Simulation summary

Calculations on half-Heusler BiNiY (under 2 GPa) with DFT (LDA) yield a computed band gap of 0.22 eV.